Calculated properties

| formula | case | method | remark | segregation energy from the eighth atomic layer to the second atomic layer (negative if favourable) [eV] | segregation energy from the eighth atomic layer to the fourth atomic layer (between the dimer rows) (negative if favourable) [eV] | segregation energy from the eighth atomic layer to the fourth atomic layer (under a dimer row) (negative if favourable) [eV] | segregation energy from the eighth atomic layer to the sixth atomic layer (negative if favourable) [eV] |
|---|---|---|---|---|---|---|---|
| H-terminated 3C-SiC(001)-(2×1) | neutral B atom on C's site, lateral cell area of 1.52 nm² | r2SCAN+rVV10 | this method missed its lab check; a carrier lies partly on the slab's underside | -0.47 | 0.01 | 0.17 | 0.13 |